DFT results

| compound | case | theory | remark | lg(k<sub>f</sub>/s⁻¹) at 200 °C, site-normalised, unit coverages | lg(k<sub>f</sub>/s⁻¹) at 300 °C, site-normalised, unit coverages | lg(k<sub>f</sub>/s⁻¹) at 400 °C, site-normalised, unit coverages |
|---|---|---|---|---|---|---|
| the reaction Rh(cod)(Cp)* + O* → Rh(cyclo[CH2CH2CHCHCH2CHCHCH])(Cp)* + OH* on Rh(100) | cod: 1,5-cyclooctadiene | harmonic transition-state theory on RPBE//rev-vdW-DF2 | a lower path, on which other bonds change too, may exist | -5.0 | -1.9 | 0.3 |